Crystal	Symmetry	Theory	Lowest optical phonon at the zone centre (negative if imaginary) [cm⁻¹]
orthorhombic Ba₂SnO₄ (dibarium stannate)	Fddd	SevenNet-l3i5 (machine-learned potential)	48.44